CsRbCd2P2 in P4mm (-0.8% biaxial strain in the (001) plane) was studied in PBEsol0+SOC, where its calculated smallest valence-to-conduction band gap at the same k-point equals 1.913 eV, its energy difference ΔE with respect to the unstrained lattice equals 0.753 meV per atom and its average in-plane stress (σxx + σyy)/2 (tensile > 0) equals -0.565 GPa.

Within M06, K2PtS2 in Immm (+2% biaxial strain in the (010) plane) is found to have a calculated smallest valence-to-conduction band gap at the same k-point of 4.048 eV.

Within mBJ, zinc sulfide in P3m1 (-1.5% biaxial strain in the (10-10) plane, other dimensions held) is found to have a calculated smallest valence-to-conduction band gap at the same k-point of 3.805 eV. Experiment gives ZnS (sphalerite, F-43m) a band gap of 3.8 eV (p-type).

Within optPBE-vdW, Sr2CN2F2 in P-3m1 (+1% uniaxial strain along [1-100], other dimensions held) is found to have a calculated smallest valence-to-conduction band gap at the same k-point of 3.564 eV.

Within HSE06, Ga3AlPSb3 in Amm2 (on the lattice of Ga3AlPAs3) is found to have a calculated smallest valence-to-conduction band gap at the same k-point of 0.612 eV.

Within DD-PBE0, Al3AsSb2 in P3m1 (at 1 GPa) is found to have a calculated smallest valence-to-conduction band gap at the same k-point of 0.884 eV.

Within HSE06, Ga2PAs in P3m1 (+1.12% shear strain between [11-20] and [1-100]) is found to have a calculated smallest valence-to-conduction band gap at the same k-point of 1.544 eV, an energy difference ΔE with respect to the unstrained lattice of 0.446 meV per atom and a shear stress τ of 0.590 GPa. Measurements on GaP0.5As0.5 (alloy, F-43m) find a smallest direct gap of 2.04 eV (polycrystal, 1e+17 carriers per cm³, 300 K, electroreflectance).

Within HISS, SrPtO3 in Imma (+2% biaxial strain in the (100) plane) is found to have a calculated smallest valence-to-conduction band gap at the same k-point of 2.246 eV, an energy difference ΔE with respect to the unstrained lattice of 11.43 meV per atom and an average in-plane stress (σxx + σyy)/2 (tensile > 0) of 7.390 GPa.

GaInS2 in R3m was studied in MGGAC, where its calculated smallest valence-to-conduction band gap at the same k-point equals 1.918 eV.

Within GW (G0W0 from PBE), RbMgAuSe2 in Cmme (on the lattice of RbMgAuTe2) is found to have a calculated smallest valence-to-conduction band gap at the same k-point of 2.952 eV.

TaSe2H in R3m was studied in SCAN, where its calculated smallest valence-to-conduction band gap at the same k-point equals 2.376 eV.

magnesium boron nitride in P4/mmm was studied in rSCAN, where its calculated smallest valence-to-conduction band gap at the same k-point equals 0.900 eV.

Within PBEsol, Cs2Li4Br5Cl in I-42m (at 0.5 GPa) is found to have a calculated smallest valence-to-conduction band gap at the same k-point of 4.708 eV.

Be2ZnHgS4 in P-42m (-0.5% biaxial strain in the (001) plane) was studied in r2SCAN, where its calculated smallest valence-to-conduction band gap at the same k-point equals 2.292 eV.

Within HSE06, Cu2CdI4 in P-42m is found to have a calculated smallest valence-to-conduction band gap at the same k-point of 2.440 eV.

Cs2TeBr3Cl3 in Cm was studied in HSE12, where its calculated smallest valence-to-conduction band gap at the same k-point equals 3.536 eV, its hole conductivity effective mass (directional harmonic mean) equals 1.562 m_e, its arithmetic mean of the Voigt and Reuss shear moduli equals 4.70 GPa, its VRH-averaged elastic modulus E equals 11.84 GPa, its Poisson's ratio (Hill) equals 0.261 and its longitudinal wave velocity of the polycrystalline aggregate equals 1.979 km/s.